| Compound | Symmetry | Case | Method | Remark | Mean ε_trans [%] |
|---|---|---|---|---|---|
| Mo2Se3Te | P3m1 | +0.5% uniaxial strain along [11-20] | PBE+D3(BJ) | - | -0.095 |
| VAsBr | P3m1 | -1% uniaxial strain along [1-100] | PBE+D3(BJ) | - | 0.237 |
| In2Cu2Se3S | C2 | +0.8% uniaxial strain along [010] | PBE | doubtful | -0.274 |
| PbSi5 | P3m1 | +2.4% uniaxial strain along [0001] | PBEsol | - | -0.645 |
| Li2CaSiO4 | P3121 | +2.4% uniaxial strain along [0001] | PBEsol | - | -0.620 |
| AlGaN2 | P3m1 | -1% uniaxial strain along [11-20] | PBEsol | - | 0.244 |
| SrKCO3F | P-6m2 | +3% uniaxial strain along [0001] | PBEsol | - | -0.413 |
| AlB2-type NbB2 | P6/mmm | +2% uniaxial strain along [0001] | PBEsol | - | -0.499 |
| InTlClBr | P4mm | +2% uniaxial strain along [001] | PBE | - | -0.136 |
| SnGe3 | P-4m2 | +1% uniaxial strain along [110] | PBEsol | - | -0.292 |
| Ni5Co6Rh | P3m1 | +0.8% uniaxial strain along [0001] | PBE | - | -0.183 |
| WNbS2Te2 | P3m1 | +3% uniaxial strain along [11-20] | PBE+D3(BJ) | - | -0.594 |
| In2Ba | P4/nmm | -4.5% uniaxial strain along [110] | PBEsol | - | 0.960 |
| ScNbCS | R3m | -2.4% uniaxial strain along [0001] | r²SCAN | - | 0.581 |
| Sn2Si5Ge | P3m1 | +1% uniaxial strain along [11-20] | r²SCAN | - | -0.208 |
| NbTaLi2O6 | R3 | -2% uniaxial strain along [0001] | PBEsol | - | 0.586 |
| MnCuSb | I-4m2 | -2% uniaxial strain along [001] | PBEsol | - | 0.741 |
| Zn2STe | P3m1 | -1.5% uniaxial strain along [1-100] | PBEsol | - | 0.435 |
| Mo2S3Se | P3m1 | -1% uniaxial strain along [0001] | PBE+D3(BJ) | - | 0.046 |
| GaInP2 | P3m1 | +1% uniaxial strain along [0001] | PBEsol | - | -0.231 |
| Sn2PbSrO6 | I-42m | -1% uniaxial strain along [110] | PBE | - | 0.263 |
| V2Ti3N5 | R-3m | +1% uniaxial strain along [0001] | r²SCAN | - | -0.255 |
| rhombohedral TiBaO3 | - | -1.5% uniaxial strain along [0001] | PBEsol | - | 0.207 |
| Li5NCl2 | R-3m | +0.75% uniaxial strain along [1-100] | r²SCAN | - | -0.152 |